First-principles data

Crystal	Space group	Functional	Remark	Result
Na2CoAgH6 (sodium cobalt silver hydride)	P-3m1, no. 164	HSE06	-	computed least direct gap 3.05 eV; computed band gap with spin-orbit coupling 2.77 eV
Ag2AlCr2S6	C2/m	HSE06	-	computed least direct gap 0.68 eV
AgCd3Br8 (silver cadmium bromide)	C2/m, no. 12	HSE06	-	computed least direct gap 0.58 eV
K3Hg2ZnF9 (potassium mercury zinc fluoride)	P-3m1, no. 164	HSE06	-	computed least direct gap 3.52 eV; computed band gap with spin-orbit coupling 3.03 eV; computed least direct gap with spin-orbit coupling 3.42 eV
Ba3Sn2Sb4 (barium tin antimonide)	C2/c, no. 15	HSE06	-	computed least direct gap 0.70 eV; computed band gap with spin-orbit coupling 0.57 eV; computed least direct gap with spin-orbit coupling 0.63 eV
Sr3Sm2UN6 (strontium samarium uranium nitride)	C2/m, no. 12	HSE06	4f levels left out	computed least direct gap 2.22 eV; computed band gap with spin-orbit coupling 1.93 eV; computed least direct gap with spin-orbit coupling 1.99 eV
K2NaMnCl6 (potassium sodium manganese chloride)	I4/m, no. 87	HSE06	-	computed least direct gap 2.00 eV
Li2TeO4	P4122	GW (G₀W₀@r2SCAN)	-	computed least direct gap 5.57 eV; quasiparticle weight at valence top 0.78; quasiparticle weight at conduction bottom 0.83; computed band gap with spin-orbit coupling 5.56 eV; computed least direct gap with spin-orbit coupling 5.58 eV
BaNaO7ScSi2	P21/m, no. 11	HSE06	-	computed least direct gap 6.39 eV; computed band gap with spin-orbit coupling 6.39 eV
BaSrSiO4	P21/m	HSE06	-	computed least direct gap 6.32 eV; computed band gap with spin-orbit coupling 6.32 eV
Lu5Y3O12 (lutetium yttrium oxide)	I212121, no. 24	HSE06	-	computed least direct gap 5.54 eV; computed band gap with spin-orbit coupling 5.51 eV; computed least direct gap with spin-orbit coupling 5.51 eV
Tl2AgCrCl6 (thallium silver chromium chloride)	C2/m, no. 12	HSE06	-	computed least direct gap 2.99 eV; computed band gap with spin-orbit coupling 2.95 eV
MgIn6WO12 (magnesium indium tungsten oxide)	P-1, no. 2	r2SCAN+U	-	computed least direct gap 0.68 eV; computed band gap with spin-orbit coupling 0.56 eV
gamma-barium pentafluoroaluminate	-	HSE06	-	computed least direct gap 9.79 eV; computed band gap with spin-orbit coupling 9.80 eV
RbSr2CoO4 (rubidium strontium cobalt oxide)	Cmcm, no. 63	HSE06	-	computed least direct gap 3.11 eV
GdRbSeTe	R3m, no. 160	HSE06	-	computed least direct gap 2.21 eV; computed band gap with spin-orbit coupling 1.87 eV
MnBO3	P21/m	HSE06	-	computed least direct gap 2.97 eV
CsHgAl2I8	P-3	HSE06	-	computed least direct gap 0.81 eV; computed band gap with spin-orbit coupling 0.68 eV
SrAgO2 (strontium silver oxide)	C2/m, no. 12	HSE06	-	computed least direct gap 1.65 eV; computed band gap with spin-orbit coupling 1.56 eV
C15H13N3	P-1	HSE06	-	computed least direct gap 3.87 eV; computed band gap with spin-orbit coupling 3.86 eV
In3Sb5O12	I-43m	r2SCAN	-	computed least direct gap 2.96 eV; computed band gap with spin-orbit coupling 2.92 eV
RbLiTiO3 (rubidium lithium titanium oxide)	Cmcm, no. 63	HSE06	-	computed least direct gap 5.21 eV; computed band gap with spin-orbit coupling 5.13 eV
CuInTiSe3 (copper indium titanium selenide)	Cmcm, no. 63	HSE06	-	computed least direct gap 0.21 eV; computed band gap with spin-orbit coupling 0.15 eV; computed least direct gap with spin-orbit coupling 0.20 eV
Br2HgN2	C2/m, no. 12	HSE06	-	computed least direct gap 4.12 eV; computed band gap with spin-orbit coupling 3.98 eV; computed least direct gap with spin-orbit coupling 4.06 eV
K3Sm2AcSe6 (potassium samarium actinium selenide)	C2/m, no. 12	HSE06	4f levels left out	computed least direct gap 3.21 eV; computed band gap with spin-orbit coupling 2.71 eV; computed least direct gap with spin-orbit coupling 3.15 eV
NaCa2ScBr8	P2/m	HSE06	-	computed least direct gap 4.39 eV; computed band gap with spin-orbit coupling 4.21 eV; computed least direct gap with spin-orbit coupling 4.24 eV
NaPb2GaBr6	R3	HSE06	-	computed least direct gap 3.41 eV; computed band gap with spin-orbit coupling 2.18 eV; computed least direct gap with spin-orbit coupling 2.37 eV
Pb2Ac2O7 (lead actinium oxide)	Fd-3m, no. 227	HSE06	-	computed least direct gap 1.77 eV; computed band gap with spin-orbit coupling 1.73 eV; computed least direct gap with spin-orbit coupling 1.73 eV
BeBrCl	Ima2, no. 46	r2SCAN+rVV10	-	computed least direct gap 6.38 eV
KLi2LaBr6	R3	HSE06	-	computed least direct gap 5.54 eV; computed band gap with spin-orbit coupling 5.34 eV; computed least direct gap with spin-orbit coupling 5.38 eV
CuAuSeS3	P21/m	HSE06	-	computed least direct gap 1.55 eV; computed band gap with spin-orbit coupling 1.09 eV; computed least direct gap with spin-orbit coupling 1.59 eV
Sr2ScUO6 (strontium scandium uranium oxide)	P21/c, no. 14	HSE06	-	computed least direct gap 3.90 eV